Calculated properties

1. diamond cubic Si, gold–lithium complex (Au_Si–Li_i), charge +1, spin 3/2, about C3v symmetry, nucleus: Si with 4 Si at 2.34 to 2.40 Å and 1 Li at 2.45 Å, 4.02 Å from the atom with the most spin, mean of 3 alike: PBEsol on HSE06 geometries (remark: the ground state is unsure) spin-up minus spin-down electron count in the atom's Voronoi cell 0.043 electrons
2. 4H-SiC, calcium on the silicon site (Ca_Si), 4H polytype, charge 0, spin 1, on the quasi-cubic site of Si, about Cs symmetry, nucleus: Si with 4 C at 1.86 to 1.91 Å, 1.86 Å from the atom with the most spin, mean of 4 alike: HSE06 spin-up minus spin-down electron count in the atom's Voronoi cell 0.003 electrons, s-projected spin magnetization within the atom's PAW sphere -0.003 electrons, local p-channel spin population (PAW-sphere projection) -0.009 electrons, integrated d spin density inside the atomic PAW sphere 0.010 electrons
3. monoclinic HfO2, interstitial silver (Ag_i), charge 0, spin 1/2, about C1 symmetry, nucleus: Hf with 7 O at 2.06 to 2.27 Å and 1 Ag at 2.75 Å, 2.75 Å from the atom with the most spin: HSE06 (remark: this charge is never the stable one) spin-up minus spin-down electron count in the atom's Voronoi cell 0.129 electrons, s-projected spin magnetization within the atom's PAW sphere 0.001 electrons, local p-channel spin population (PAW-sphere projection) 0.002 electrons, integrated d spin density inside the atomic PAW sphere 0.109 electrons
4. ordered Hf0.5Zr0.5O2 (Pc), tungsten–oxygen complex (W_Hf–O_i), polar orthorhombic phase, Hf and Zr in alternate (001) planes, charge -1, spin 1/2, about C1 symmetry, nucleus: W with 7 O at 1.85 to 2.24 Å, part of the defect and with the most spin: PBEsol on HSE06 geometries spin-up minus spin-down electron count in the atom's Voronoi cell 0.691 electrons
5. hexagonal La2O3 (P-3m1), Y on La's site next to interstitial O, charge -1, spin 1/2, about Cs symmetry, nucleus: Y with 7 O at 2.17 to 3.03 Å, part of the defect, 2.17 Å from the atom with the most spin: r2SCAN on HSE06 geometries (remark: this charge is never the stable one) spin-up minus spin-down electron count in the atom's Voronoi cell 0.000 electrons
6. m-ZrO2, carbon–magnesium complex (C_O–Mg_Zr), charge +1, spin 1/2, on the O site with 3 Zr at a mean 2.09 Å, about C1 symmetry, nucleus: Mg with 4 O at 1.95 to 2.05 Å and 1 C at 2.10 Å, part of the defect, 2.1 Å from the atom with the most spin: r2SCAN on HSE06 geometries (remark: this charge is never the stable one) spin-up minus spin-down electron count in the atom's Voronoi cell 0.077 electrons
7. zinc blende GaAs (F-43m), oxygen–tellurium complex (O_As–Te_As), charge +1, spin 1/2, about C1 symmetry, nucleus: Ga with 1 O at 1.97 Å, 2 As at 2.44 to 2.48 Å and 1 Te at 2.74 Å, 3.84 Å from the atom with the most spin: HSE06 (remark: this charge is never the stable one) spin-up minus spin-down electron count in the atom's Voronoi cell 0.033 electrons, s-projected spin magnetization within the atom's PAW sphere 0.008 electrons, local p-channel spin population (PAW-sphere projection) 0.009 electrons, integrated d spin density inside the atomic PAW sphere 0.001 electrons
8. C-type Y2O3, germanium–oxygen complex (Ge_Y–O_i), charge 0, spin 1/2, on the Y site with 6 O at a mean 2.28 Å, about C1 symmetry, nucleus: Y with 7 O at 2.17 to 3.03 Å, 2.17 Å from the atom with the most spin: PBEsol on HSE06 geometries (remark: this charge is never the stable one) spin-up minus spin-down electron count in the atom's Voronoi cell -0.009 electrons
9. wurtzite GaN (P63mc), niobium on the gallium site (Nb_Ga), charge 0, spin 1, about C3v symmetry, nucleus: Nb with 4 N at 2.06 to 2.16 Å, part of the defect and with the most spin: PBEsol on HSE06 geometries spin-up minus spin-down electron count in the atom's Voronoi cell 1.335 electrons
10. α-Ge, substitutional copper impurity (Cu_Ge), at the measured lattice, charge -1, spin 1, about C3v symmetry, nucleus: Ge with 4 Ge at 2.45 to 2.46 Å, 6.15 Å from the atom with the most spin, mean of 6 alike: PBEsol on HSE06 geometries (remark: the ground state is unsure; probably depends on the cell's size; sensitive to the k-mesh) spin-up minus spin-down electron count in the atom's Voronoi cell 0.030 electrons
11. β-Si3N4 (P63/m), technetium on the silicon site (Tc_Si), charge -2, spin 1/2, about C1 symmetry, nucleus: Si with 4 N at 1.64 to 1.77 Å, 2.94 Å from the atom with the most spin: PBEsol on HSE06 geometries spin-up minus spin-down electron count in the atom's Voronoi cell 0.005 electrons
12. corundum (Al2O3), yttrium–zirconium complex (Y_Al–Zr_Al), charge 0, spin 1/2, about C3 symmetry, nucleus: Y with 6 O at 2.08 to 2.28 Å, part of the defect, 2.86 Å from the atom with the most spin: PBEsol on HSE06 geometries spin-up minus spin-down electron count in the atom's Voronoi cell 0.133 electrons
13. zinc blende GaP (F-43m), cadmium–vacancy complex (Cd_Ga–V_P), charge +1, spin 1/2, about Cs symmetry, nucleus: Ga with 4 P at 2.36 to 2.39 Å, 3.7 Å from the atom with the most spin, mean of 2 alike: HSE06 (remark: this charge is never the stable one) spin-up minus spin-down electron count in the atom's Voronoi cell 0.007 electrons, s-projected spin magnetization within the atom's PAW sphere 0.002 electrons, local p-channel spin population (PAW-sphere projection) 0.003 electrons, integrated d spin density inside the atomic PAW sphere 0.001 electrons
14. zircon-type ZrSiO4, phosphorus–vacancy complex (P_Si–V_Zr), charge 0, spin 1/2, about C1 symmetry, nucleus: Si with 4 O at 1.63 Å, 3.46 Å from the atom with the most spin: r2SCAN on HSE06 geometries (remark: this charge is never the stable one) spin-up minus spin-down electron count in the atom's Voronoi cell 0.000 electrons